First-principles data

compound, space group, theory, result
Hf3NbRh2, P4/mmm, r²SCAN, reflectance (λ = 450 nm) 44 %; reflectance (λ = 550 nm) 53 %; reflectance (λ = 633 nm) 62 %; reflectance (λ = 650 nm) 64 %
C6H4O2N2, P-1, HSE, calculated E_g^dir 2.72 eV; calculated E_g^SOC 2.68 eV
C7H11NO3S, Cc, HSE, calculated bandgap 6.8 eV
ZrNb2N, P4/nmm, r²SCAN, real dielectric function ε_1(633 nm) -8.7; imaginary permittivity ε″ at 633 nm 19
C8H4N2, Pmn21, r²SCAN with spin–orbit coupling, valence-band spin splitting 0.00 meV; conduction-band spin splitting 0.00 meV
Au3SnBi3, R-3, r²SCAN+rVV10, ρλ along the worst axis 21.8 ×10⁻¹⁶ Ω m²
K2Ag, P6/mmm, r²SCAN, distance between nearest potassium atoms 3.39 Å; distance between nearest silver atoms 3.82 Å
ZrTa2Co9, R-3m, r²SCAN, Zr 4d orbital occupancy per atom 3.2; DOS-weighted average of E − E_F over occupied Zr 4d states -2.76 eV; Ta 5d orbital occupancy per atom 4.1; DOS-weighted average of E − E_F over occupied Ta 5d states -2.60 eV; Co 3d orbital occupancy per atom 7.8; DOS-weighted average of E − E_F over occupied Co 3d states -2.82 eV
K2Pu2ZrSe6, C2/m, HSE, calculated bandgap 1.4 eV
Fr2MnI4, P21/m, r²SCAN+U+rVV10, magnetic moment 0.0 Bohr magnetons per atom
C8H2Ag5N5O9, P-1, r²SCAN+rVV10, C44 36.6 GPa; C55 8.6 GPa; C66 10.8 GPa; C14 -1.5 GPa; C15 0.5 GPa; C16 3.3 GPa
SrPdAuGa2, P4/nmm, r²SCAN, unsigned quadrupole coupling constant (QCC) of Pd 22.5 MHz; highest pure quadrupole resonance frequency of palladium 6.74 MHz
Sc6SbAs5, C2/m, HSE, calculated bandgap 0.0 eV
UO2(C2O4)·3H2O, P21/c, r²SCAN+rVV10, E above hull 54 meV atom⁻¹; cohesive energy (E_coh) 4.96 eV/atom; density 3.27 g/cm^3; formation energy E_f calculated with spin–orbit coupling (SOC) -1.573 eV/atom
C16H24CoN2O14S2, P-1, r²SCAN+rVV10, effective mass of electrons at an angle of 5° to [110] 3.2 m_e; m_e* along [1−10] 4.4 m_e
Ni12Sn3As, P4/mmm, r²SCAN, DOS at E_F with SOC 0.34 per eV per atom